DFT results

r²SCAN+U run on Ra2FeTaO6 (space group P4/mmm) finished: formation energy = -2.86 eV per atom
r²SCAN+U run on NaMnSi₂O₆ clinopyroxene finished: formation energy = -2.73 eV per atom
r²SCAN run on orthorhombic Cr₃C₂ finished: formation energy = 0.00 eV per atom [lab value: formation enthalpy = -21.01 kcal/mol, or -0.1822 eV/atom (orthorhombic)]
r²SCAN+rVV10 run on SrC₂O₂N₂ (space group #5) finished: formation energy = -1.33 eV per atom
PBE run on MgWO4 (space group C2/m) finished: formation energy = -2.44 eV per atom [lab value: MgWO4 (P2/c): formation enthalpy = -366.3 kcal/mol (298 K)]
r²SCAN+rVV10 run on BeTiN2 (space group P3m1) finished: formation energy = -1.49 eV per atom
r²SCAN run on NdTl (space group Pm-3m) finished: formation energy = -0.51 eV per atom
r²SCAN run on Zr₅GaAl₃ (space group #193) finished: formation energy = -0.49 eV per atom
r²SCAN run on CeCoSi₃ (space group #107) finished: formation energy = -0.65 eV per atom
r²SCAN+rVV10 run on CaSc₂I₆ (space group #149) finished: formation energy = -1.44 eV per atom
HSE06 run on HgZn₂F₆ (space group #12) finished: formation energy = -2.15 eV per atom
r²SCAN+rVV10 run on ikaite (CaCO₃·6H₂O) finished: formation energy = -1.38 eV per atom
r²SCAN run on CaZrN2 (space group R-3m) finished: formation energy = -1.77 eV per atom
r²SCAN+rVV10 run on Fr2CdSnPo4 (space group C2) finished: formation energy = -0.61 eV per atom
PBE run on La3Ni (space group Pnma) finished: formation energy = -0.19 eV per atom [lab value: formation enthalpy = -52.1 kJ/mol]
PBE run on Ba₂PtSi₃ (space group #191) finished: formation energy = -0.68 eV per atom
r²SCAN+rVV10 run on CdZn₂P₂ (space group #164) finished: formation energy = -0.19 eV per atom
r²SCAN run on Fe₅PdN₄ (space group #115) finished: formation energy = -0.06 eV per atom
HSE06 run on TlSr₂Ta₃O₁₁ (space group #176) finished: formation energy = -2.72 eV per atom
r²SCAN run on β-Zn₂V₂O₇ (space group #12) finished: formation energy = -2.22 eV per atom
r²SCAN run on KNaRe₂O₈ (space group #82) finished: formation energy = -2.01 eV per atom
r²SCAN+D4 run on C₅H₈N₂BrCl (space group #63) finished: formation energy = -0.13 eV per atom
r²SCAN run on HgVO₃ (space group #12) finished: formation energy = -1.87 eV per atom
r²SCAN+rVV10 run on FeTa2Se6 (space group P63/mcm) finished: formation energy = -0.71 eV per atom